Calculated properties

Formula & Symmetry & System & Functional & Density of states within about 0.2 eV of the Fermi energy [states/eV per atom] \\
\hline
Hf$_2$S$_4$Te$_2$Zr & P3m1 & at 2 GPa & HSE03 & 0.178 \\